DFT (r2SCAN) predicts that Li on Zr's site in monoclinic ZrO2 (P21/c) (in its lowest form at each charge) (remark: not checked against measurements) has a P<sub>min</sub> (q = -1, E<sub>F</sub> at VBM), lowest principal value of the elastic dipole tensor P<sub>ij</sub> (P > 0 for expansion) of -7.0 eV, an intermediate principal component of the defect elastic dipole in charge state -1, Fermi energy at the valence-band maximum, positive for a defect that expands the host of 0.8 eV and a highest principal component of the elastic dipole tensor, P<sub>max</sub> (charge state -1, Fermi level at the valence band maximum, positive for expansion of the host) of 9.8 eV.
optB88-vdW on rev-vdW-DF2 geometries gives an ordered monolayer of the thiol C2H6S (R-SH → RS* + H*, R = ethyl, H* on a surface anion) on adsorbate-free monoclinic WO<sub>3</sub>(001) surface (remark: this kind of calculation missed its lab check; at one density or more, protons moved, so the layer isn't quite the equation's product) a more stable of the coverages 1.84 and 3.69 by energy per molecule of 3.69 molecules/nm².
rev-vdW-DF2 predicts that an antiparallel bilayer of MoSi2N4 in AbBcBbA CbBaBbC stacking (sites lettered from the bottom, anions in capitals) (remark: not checked against measurements) has an interlayer shear mode frequency in the rigid-layer approximation of 9.1 1/cm and an interlayer breathing mode of rigid layers of 30.3 1/cm.
DFT (r2SCAN) gives a Zn atom (bonded to 4 O; 3.40 Å from the defect) at interstitial H (charge +1; as a hydroxyl; nearest metals Zn at 2.5 Å, Zn at 2.6 Å, In at 2.8 Å, Zn at 2.8 Å and Zn at 2.9 Å) in amorphous In-Ga-Zn oxide (In:Ga:Zn = 1:1:2) (remark: not checked against measurements; a learned potential made the glass; without the cell's charged background, about 0.2 eV higher per unit of positive charge; with the core hole its sign may differ) a Zn 1s XPS binding energy shift (initial-state approximation) referenced to the mean of all Zn sites in the defect-free film of 0.02 eV and an initial-state Zn 1s core-level binding energy shift relative to the same atom in the defect-free structure of -0.11 eV.